Compound & System & Method & Remark & ΦBn(P↑) − ΦBn(P↓), averaged over both interfaces [eV] & Energy asymmetry between the polar states, E(Pup) − E(P_down) [J m-2] \\
\hline
orthorhombic (Pca2_1) ZrO2(001) ferroelectric capacitor with W(110) electrodes at zero bias & 8 cation planes thick, bcc W strained to fit the film, abrupt single-domain model, polarization counted from cubic fluorite, with 1/2 H added for each outermost cation at its top interface & RPBE on r2SCAN+rVV10 geometries & not checked against measurements & -0.08 & -0.10 \\